- a-Si3N4 surface bearing 4.3 NH2 groups and 4.3 NH groups per nm², reaction N-H* + CoCp2 → N-Co(C5H5)* + CpH (CoCp2 = bis(cyclopentadienyl)cobalt), 1.16 nm² cell, gas at 10 Pa: transition-state theory on r2SCAN+rVV10 (remark: this method missed its lab check on sticking probabilities; a lower path may exist; a spin crossing wasn't calculated; its edge-sharing tetrahedra may be unusually reactive; its electronic state is in doubt; one patch of a glass that a learned potential made; the slab has a lower form) log10 of net reaction events per site per second at 150 °C, disregarding competing reactions -10.4, log10 of net reaction events per site per second at 250 °C, disregarding competing reactions -8.1, log10 of net reaction events per site per second at 350 °C, disregarding competing reactions -7.0, log10 of net reaction events per site per second at 450 °C, disregarding competing reactions -6.1
- bare W(110) slab, reaction HfCp(OMe)3 → C8H13HfO3* + H* (by C-H scission; HfCp(OMe)3 = (cyclopentadienyl)trimethoxohafnium) at a full inhibitor layer of acetylacetone (enol) (bound by Hacac → C5H7O2* + ½ H2; 2.7 per nm²), less one molecule per cell,, 1.48 nm² cell, gas at 10 Pa: transition-state theory on rev-vdW-DF2//r2SCAN+rVV10 (remark: not checked against measurements; from a constrained structure, not a true saddle; other bonds change too; with estimated vibrations) log10 of net reaction events per site per second at 150 °C, disregarding competing reactions 1.0, log10 of net reaction events per site per second at 250 °C, disregarding competing reactions 2.4, log10 of net reaction events per site per second at 350 °C, disregarding competing reactions 0.9
- amorphous Al2O3 with 7.2 OH/nm², reaction ethanedithiol → C2H5S2* + H* (by S-H scission; ethanedithiol = 1,2-ethanedithiol), 1.11 nm² cell, gas at 10 Pa: transition-state theory on optB88-vdW//r2SCAN+rVV10 (remark: r2SCAN+rVV10 missed its lab check on sticking probabilities; one patch of a glass that a learned potential made; the product can fall back, so it assumes a further step that takes 1 s; the slab has a lower form; with estimated vibrations) log10 of net reaction events per site per second at 150 °C, disregarding competing reactions -5.5, log10 of net reaction events per site per second at 250 °C, disregarding competing reactions -7.4, log10 of net reaction events per site per second at 350 °C, disregarding competing reactions -8.7, log10 of net reaction events per site per second at 450 °C, disregarding competing reactions -9.7
- hydroxylated monoclinic ZrO2(-111), with 4.5 bridging OH per nm², reaction O-H* + SiMe2(NMe2)2 → O-SiMe2(NMe2)* + HNMe2 (SiMe2(NMe2)2 = bis(dimethylamino)dimethylsilane), 1.33 nm² cell, gas at 10 Pa: transition-state theory on r2SCAN+rVV10 (remark: this method missed its lab check on sticking probabilities; includes a rearrangement of the surface) log10 of net reaction events per site per second at 150 °C, disregarding competing reactions 1.1, log10 of net reaction events per site per second at 250 °C, disregarding competing reactions 0.7, log10 of net reaction events per site per second at 350 °C, disregarding competing reactions 0.1, log10 of net reaction events per site per second at 450 °C, disregarding competing reactions -0.4
- bare Ru(0001) slab, reaction C6H6N* + H2 → aniline + H* at a full inhibitor layer of aniline (bound by aniline → C6H6N* + ½ H2; 1.9 per nm²), 1.57 nm² cell, gas at 10 Pa: transition-state theory on rev-vdW-DF2//r2SCAN+rVV10 (remark: r2SCAN+rVV10 missed its lab check on layers' densities and losses; the loss may only thin the layer) log10 of net reaction events per site per second at 150 °C, disregarding competing reactions -11.6, log10 of net reaction events per site per second at 250 °C, disregarding competing reactions -7.8, log10 of net reaction events per site per second at 350 °C, disregarding competing reactions -5.2, log10 of net reaction events per site per second at 450 °C, disregarding competing reactions -3.3
- methylated amorphous SiO2 with 2.8 Si-CH3/nm² and 1.4 OH/nm² (model of SiOCH), reaction [C4H12NSi]* + Ru(dmbd)(CO)3 → [C4H12NSi]Ru(dmbd)(CO)2* + CO (Ru(dmbd)(CO)3 = tricarbonyl(2,3-dimethylbutadiene)ruthenium) at a full inhibitor layer of bis(dimethylamino)dimethylsilane (bound by SiMe2(NMe2)2 + H* → SiC4H12N* + C2H7N; 0.7 per nm²), 1.45 nm² cell, gas at 10 Pa: transition-state theory on r2SCAN+rVV10 (remark: not checked against measurements; an unconfirmed saddle; one patch of a glass that a learned potential made; the slab may have a lower form; with estimated vibrations) log10 of net reaction events per site per second at 150 °C, disregarding competing reactions -17.0, log10 of net reaction events per site per second at 250 °C, disregarding competing reactions -14.3, log10 of net reaction events per site per second at 350 °C, disregarding competing reactions -12.4
- bare Cu(111) slab, reaction [C4H9S]* + Hf(OtBu)4 → OtBu* + [C4H9S]Hf(OtBu)3* (Hf(OtBu)4 = tetrakis(tert-butoxo)hafnium) at a full inhibitor layer of butanethiol (bound by BuSH → C4H9S* + ½ H2; 6.1 per nm²), 1.48 nm² cell, gas at 10 Pa: transition-state theory on rev-vdW-DF2//r2SCAN+rVV10 (remark: not checked against measurements; a higher saddle may lie on the way; a product has no bond to the surface, and might desorb; a surface atom is drawn up, over an unknown barrier; an inhibitor lifts off the surface, over an unknown barrier; an unconfirmed saddle; the product can fall back, so it assumes a further step that takes 1 s; with estimated vibrations) log10 of net reaction events per site per second at 150 °C, disregarding competing reactions -40.0, log10 of net reaction events per site per second at 250 °C, disregarding competing reactions -35.4, log10 of net reaction events per site per second at 350 °C, disregarding competing reactions -32.3
- amorphous HfO2 with 6.7 OH/nm², reaction O-H* + HfCp2Me2 → O-Hf(C5H5)Me2* + CpH (HfCp2Me2 = bis(cyclopentadienyl)dimethylhafnium) at a full inhibitor layer of trimethoxy(propyl)silane (bound by Si(nPr)(OMe)3 + H* → SiC5H13O2* + CH4O; 2.5 per nm²), less one molecule per cell,, 1.19 nm² cell, gas at 10 Pa: transition-state theory on HSE06-D3(BJ)//r2SCAN+rVV10 (remark: not checked against measurements; from a constrained structure, not a true saddle; one patch of a glass that a learned potential made; with estimated vibrations) log10 of net reaction events per site per second at 150 °C, disregarding competing reactions -25.8, log10 of net reaction events per site per second at 250 °C, disregarding competing reactions -21.4, log10 of net reaction events per site per second at 350 °C, disregarding competing reactions -18.4
- Cu2O(100) with 5.6 bridging OH per nm² (a model of copper's native oxide), reaction HfCp2Cl2 → Hf(C5H5)2Cl* + Cl* (HfCp2Cl2 = dichlorobis(cyclopentadienyl)hafnium), 1.43 nm² cell, gas at 10 Pa: transition-state theory on optB88-vdW//r2SCAN+rVV10 (remark: r2SCAN+rVV10 missed its lab check on sticking probabilities; the product can fall back, so it assumes a further step that takes 1 s; with estimated vibrations) log10 of net reaction events per site per second at 150 °C, disregarding competing reactions -0.4, log10 of net reaction events per site per second at 250 °C, disregarding competing reactions -3.2, log10 of net reaction events per site per second at 350 °C, disregarding competing reactions -5.1, log10 of net reaction events per site per second at 450 °C, disregarding competing reactions -6.4
- amorphous TiO2 with 4.1 OH/nm², reaction O-H* + HfCl4 → O-HfCl3* + HCl, 1.46 nm² cell, gas at 10 Pa: transition-state theory on optB88-vdW//r2SCAN+rVV10 (remark: r2SCAN+rVV10 missed its lab check on sticking probabilities; one patch of a glass that a learned potential made; with estimated vibrations) log10 of net reaction events per site per second at 150 °C, disregarding competing reactions 4.2, log10 of net reaction events per site per second at 250 °C, disregarding competing reactions 4.1, log10 of net reaction events per site per second at 350 °C, disregarding competing reactions 4.1, log10 of net reaction events per site per second at 450 °C, disregarding competing reactions 4.0
- Si(100)-(2×1), with one Cl on each dimer atom, reaction AsH3 → AsH2* + H* (opening one of the surface's Si-Si bonds), 1.18 nm² cell, gas at 10 Pa: transition-state theory on HSE06-D3(BJ)//r2SCAN+rVV10 (remark: r2SCAN+rVV10 missed its lab check on sticking probabilities; the product can fall back, so it assumes a further step that takes 1 s; with estimated vibrations) log10 of net reaction events per site per second at 150 °C, disregarding competing reactions -20.1, log10 of net reaction events per site per second at 250 °C, disregarding competing reactions -16.1, log10 of net reaction events per site per second at 350 °C, disregarding competing reactions -14.4, log10 of net reaction events per site per second at 450 °C, disregarding competing reactions -14.2
- amorphous MoO3 with 4.1 OH per nm² (a model of molybdenum's native oxide), reaction C4H9S* → C4H8 + SH* at a full inhibitor layer of butanethiol (bound by BuSH + OH* → C4H9S* + H2O; 4.1 per nm²), 1.46 nm² cell: transition-state theory on HSE06-D3(BJ)//r2SCAN+rVV10 (remark: r2SCAN+rVV10 missed its lab check on layers' densities and losses; its electronic state is in doubt; may be too low, as electrons probably enter the slab's coarsely sampled conduction band; one patch of a glass that a learned potential made; the loss may only thin the layer) log10 of net reaction events per site per second at 150 °C, disregarding competing reactions -10.4, log10 of net reaction events per site per second at 250 °C, disregarding competing reactions -5.8, log10 of net reaction events per site per second at 350 °C, disregarding competing reactions -2.7, log10 of net reaction events per site per second at 450 °C, disregarding competing reactions -0.4
- bare Mo(110) slab, reaction Mo(CO)6 → Mo(CO)5* + CO* at a full inhibitor layer of hexafluoroacetylacetone (enol) (bound by Hhfac → C5HO2F6* + ½ H2; 2.6 per nm²), 1.54 nm² cell, gas at 10 Pa: transition-state theory on r2SCAN+rVV10 (remark: not checked against measurements; from a constrained structure, not a true saddle; the inhibitors move aside, over an unknown barrier; the top may be a constrained point on the way into the layer; with estimated vibrations) log10 of net reaction events per site per second at 150 °C, disregarding competing reactions -36.2, log10 of net reaction events per site per second at 250 °C, disregarding competing reactions -29.7, log10 of net reaction events per site per second at 350 °C, disregarding competing reactions -25.2
- a-WO3 surface (4.1 OH nm⁻²) representing the native oxide of tungsten, reaction Hf(NMe2)4 → HfC8H24N4(H2)* (in which the surface's O-H bond parts, with what it took from the surface in brackets; Hf(NMe2)4 = tetrakis(dimethylamido)hafnium) at a full inhibitor layer of trimethoxy(propyl)silane (bound by Si(nPr)(OMe)3 + H* → SiC5H13O2* + CH4O; 2.0 per nm²), less one molecule per cell,, 1.46 nm² cell, gas at 10 Pa: transition-state theory on HSE06-D3(BJ)//r2SCAN+rVV10 (remark: not checked against measurements; from a constrained structure, not a true saddle; one patch of a glass that a learned potential made; the final products' energy is unknown; with estimated vibrations) log10 of net reaction events per site per second at 150 °C, disregarding competing reactions -41.0, log10 of net reaction events per site per second at 250 °C, disregarding competing reactions -34.3, log10 of net reaction events per site per second at 350 °C, disregarding competing reactions -29.7
- bare TiN(100) surface, reaction [C5H9O2]* + Ru(EtCp)2 → EtCp* + [C5H9O2]Ru(EtCp)* (Ru(EtCp)2 = bis(ethylcyclopentadienyl)ruthenium) at a full inhibitor layer of pivalic acid (bound by tBuCOOH → C5H9O2* + ½ H2; 3.9 per nm²), 1.78 nm² cell, gas at 10 Pa: transition-state theory on rev-vdW-DF2//r2SCAN+rVV10 (remark: not checked against measurements; from a constrained structure, not a true saddle; its electronic state is in doubt; the final products' energy is unknown; the reference layer relaxed to a lower form; with estimated vibrations) log10 of net reaction events per site per second at 150 °C, disregarding competing reactions -119.6, log10 of net reaction events per site per second at 250 °C, disregarding competing reactions -96.9, log10 of net reaction events per site per second at 350 °C, disregarding competing reactions -81.5
- bare TiC(100) surface, reaction MoO2Cl2 → MoOCl2* + O*, 1.21 nm² cell, gas at 10 Pa: transition-state theory on optB88-vdW//r2SCAN+rVV10 (remark: r2SCAN+rVV10 missed its lab check on sticking probabilities; a higher saddle may lie on the way; a structure isn't fully relaxed; the product can fall back, so it assumes a further step that takes 1 s; with estimated vibrations) log10 of net reaction events per site per second at 150 °C, disregarding competing reactions -13.6, log10 of net reaction events per site per second at 250 °C, disregarding competing reactions -10.7, log10 of net reaction events per site per second at 350 °C, disregarding competing reactions -8.8, log10 of net reaction events per site per second at 450 °C, disregarding competing reactions -7.3